With r2SCAN meta-GGA, we obtain for CdGa4P4Se in R3m (+3.6% shear, axes [1-100] and [11-20]) a strain energy per atom of 4.399 meV/atom and a shear stress component of 1.808 GPa.
With r2SCAN meta-GGA, we obtain for base-centered orthorhombic (BCO) NiTi (remark: without LO-TO splitting) a highest-frequency Γ mode without LO–TO splitting of 256 cm⁻¹.
With HSE06 hybrid DFT, we obtain for YMoN3 in Ama2 a computed band gap of 1.99 eV.
With HSE06 hybrid DFT, we obtain for Co2Al2Si in P-3m1 (+2% axial strain along [0001] at fixed cross-section) a DOS within ~0.2 eV of E_F of 0.423 states/eV per atom, a strain energy per atom of 4.323 meV/atom and a uniaxial stress (+ tensile, − compressive) of 5.523 GPa.
Calculations on CaPdCuGa in R3m with r2SCAN meta-GGA yield a bulk resistivity at room temperature of 13.1 μΩ·cm.
With BLYP, we obtain for ScInAl2N4 in P-4m2 an enthalpy of formation of -1.09 eV/atom.
With r2SCAN meta-GGA, we obtain for SnHfSiGeO7 in P1 a static relative permittivity of 20.6.
With r2SCAN meta-GGA, we obtain for CuAl2-type FeGe2 (-2.4% strain applied along the [001] axis) a unit-cell parameter a of 5.948 Å, a lattice constant c of 4.791 Å, a calculated density of 7.880 g/cc, an avg. NN distance r_NN of 2.498 Å, a d_min(Fe–first shell) of 2.395 Å and a longest Fe bond length in the first coordination shell of 2.550 Å. When unstrained FeGe2 (C16, I4/mcm) is measured, a = 5.908, c = 4.957 Å. When unstrained FeGe2 (tetragonal, I4/mcm) is measured, the density is 7.7 g/cm³.